DFT results

At the HSE06 hybrid DFT level, the (110) Zr5Ru surface in P4/mmm, No. 123 (6.9 Å film) shows a calculated bandgap of 0.00 eV.
According to rVV10, a neutral tungsten vacancy defect (VW) (site 1 of 4) in TaW4S9Te in R3m, No. 160 (45-atom cell) has an average DOS within approximately ±0.4 eV of the Fermi level of 0.196 states/eV per atom.
At the HSE06 hybrid DFT level, the (110) surface of Hf5Rh4Cu in P4/mmm (6.9 Å film) shows an electron work function of 4.09 eV.
According to r2SCAN meta-GGA, Nb8Pd in I4/mmm, No. 139 has an average DOS within approximately ±0.4 eV of the Fermi level of 0.879 states/eV per atom.
At the HSE06 hybrid DFT level, In3AsSb2 in P3m1, No. 156 shows a calculated occupied-unoccupied gap of 0.076 eV.
According to r²SCAN+rVV10, CoAl (cobalt monoaluminide) in P3m1, No. 156 has a net spin moment of 0.68 μ_B/atom.
According to DFT (PBEsol), CeOBiS2 in P4/nmm has a formation energy of -1.74 eV/atom.
At the r2SCAN meta-GGA level, a germanium-for-gallium substitution (GeGa) (12-fold site) in SrCoGa5 in P4/mmm, No. 123 (1 in 20) shows a lattice parameter a of 4.286 Å, a c-axis length of 7.012 Å, a doped-site bond distance d_avg, averaged over the 12 nearest neighbours of 3.087 Å and a volume change per atom of -0.180 %.
According to OFR2, La3AuAg3 in Imm2, No. 44 (remark: doubtful: it includes the strain energy of another functional's geometry) has a formation energy of -0.39 eV/atom.
At the HSE03 level, the (110) InAl5 surface in P4/mmm, No. 123 (10.4 Å film) (remark: doubtful: it includes the strain energy of another functional's geometry) shows a surface energy γ of 0.64 J/m2.
At the optB88-vdW level, the (010) Ag3SF2 surface in Immm, No. 71 (7.3 Å film) shows an average DOS within approximately ±0.2 eV of the Fermi level of 0.288 states/eV per atom.
According to DFT-LDA, a magnesium-for-hafnium substitution (MgHf) in scheelite-type hafnium germanate (1 in 4) has a net spin magnetisation per cell of 2 Bohr magnetons and a largest atomic spin magnetic moment of 0.132 Bohr magnetons.
At the PET-MAD-S 1.6 (machine-learned potential) level, a chlorine-for-selenium substitution (ClSe) (site 2 of 3) in β-gallium sesquiselenide (1 in 30) shows a substitutional energy of 0.03 eV.
At the MACE-MPA-0 (machine-learned potential) level, Cs3KTa3BiO12 in R-3m shows a bulk modulus of 99 GPa.
According to r²SCAN-L, Ag substituting for Pd in SrPdPO5 in C2/c (1 in 4) (remark: doubtful: a missing or small moment may come from starting with too little spin, or none) has an average DOS within approximately ±0.4 eV of the Fermi level of 0.293 states/eV per atom.
At the DFT-LDA level, In substituting for Ag in SrMg4AgZn2 in R-3m (1 in 4) shows an average DOS within approximately ±0.4 eV of the Fermi level of 0.435 states/eV per atom.
According to PBEsol+DMFT, a neutral magnesium-on-titanium antisite (MgTi) in Mg2Ti3AlS8 in R-3m, No. 166 (28-atom cell) has a highest long-lived on-site d-electron moment in the paramagnetic (PM) phase of 0.558 Bohr magnetons and a largest equal-time local magnetic moment of any d shell of 1.508 Bohr magnetons.
At the HSE06 hybrid DFT level, the (10-10) LaScNiP2 surface in P6_3mc, No. 186 (6.9 Å film) shows an electron work function of 3.36 eV.
According to rev-vdW-DF2, HfSe2I2 in P-1, No. 2 has a hole effective mass (harmonic mean over directions) of 0.903 mₑ.
At the DFT (PBEsol) level, the (100) Sc2ZrO surface in Cmmm, No. 65 (9.5 Å film) shows a surface energy γ of 1.35 J/m2.
According to r2SCAN meta-GGA, a tin-for-silicon substitution (SnSi) in gupeiite (triiron silicide) (1 in 8) has an average DOS within approximately ±0.4 eV of the Fermi level of 0.750 states/eV per atom, a spin polarization around the Fermi energy of -45.29 % and a largest atomic spin magnetic moment of 2.698 Bohr magnetons.
At the r²SCAN+D3(BJ)-ATM level, a neutral cadmium vacancy defect (VCd) (next to 4 S) in Cd6S5Se in C222, No. 21 (24-atom cell) (remark: doubtful: the moment doesn't fit the electron count, so bands are partly filled on this k-mesh) shows a net spin magnetisation per cell of 1.551 Bohr magnetons and a largest atomic spin magnetic moment of 0.253 Bohr magnetons.
At the r2SCAN meta-GGA level, Ir substituting for Pt in LaPt2PdSi2 in C2/m (1 in 8) shows a lattice parameter a of 7.278 Å, a lattice parameter b of 4.203 Å, a c-axis length of 7.074 Å, a doped-site bond distance d_avg, averaged over the 7 nearest neighbours of 2.593 Å and a volume change per atom of -0.322 %.
At the PET-OMat-S+D3(BJ) (machine-learned potential) level, InSbS in C2/m, No. 12 shows an isotropic shear modulus μ (Hill approximation) of 12.16 GPa, a Hill Young's modulus EH of 30.46 GPa and a ν_VRH of 0.253.